First-principles data

At the MS1 level, orthorhombic N4Sc3Ti (space group Cmmm) shows an E_f of -1.95 eV/atom.
At the PET-OMat-S+D3(BJ) (machine-learned potential) level, tetragonal As4BeHgSn2 (space group I-4) shows an E_f of -0.03 eV/atom.
At the GGA-PBEsol level, trigonal Be5CdS4Te2 (space group P3m1) shows an E_f of -0.66 eV/atom.
At the HSE06 level, trigonal CSiSnZr (space group P3m1) shows an E_f of 0.49 eV/atom.